Simulation summary

* InAl2P2As (P63mc): GGA-PBEsol conduction-band effective mass 0.32 m_0
* In₅GaP₂As₄ (#156), neutral As antisite on the P site (As_{P}) (next to 3 Ga and 1 In), relative to the pure elements, supercell of 48 atoms: r²SCAN energy of formation -0.18 eV